Simulation summary

[r2SCAN] MgCdSe2 (P-4m2), (100) surface: surface energy σ = 0.46 J m-2
[r2SCAN+rVV10] BaCu2Zn3(11-21) slab (P6/mmm): surface energy σ = 0.89 J m-2
[r2SCAN] GdPd2Ga(101) slab (Pnma): surface energy σ = 1.22 J m-2
[r2SCAN] CaMnFeGe2(001) slab (P4/nmm): surface energy σ = 1.27 J m-2
[r2SCAN] Zr2Co2Zn(211) slab (P4/mbm): surface energy σ = 1.88 J m-2
[r2SCAN+rVV10] ordered HgGeAs1.5P0.5(100) slab (C2): surface energy σ = 0.69 J m-2
[r2SCAN] cubic zirconia(331) slab: surface energy σ = 1.23 J m-2 [measured: ZrO2 (amorphous): mean surface energy 0.7 J/m² (surface enthalpy, derived from experimental data)]
[r2SCAN] cubic Laves phase SrPd2(100) slab (Fd-3m): surface energy σ = 1.06 J m-2